DFT results

1. MoSe₂ (0001) (P6₃/mmc) with a Ni₃Si (111) (Pm3̄m) overlayer: r2SCAN+rVV10 (remark: this method failed a lab check: work of separation) interfacial work of separation 1.06 J m-2
2. SrO (100) (Fm3̄m) with a BaTe₂ (101) (I4/mcm) overlayer, coincidence cell 2: r2SCAN+rVV10 interfacial work of separation 0.552 J m-2, shortest distance across the interface 2.06 angstrom, interface dipole barrier 1.76 eV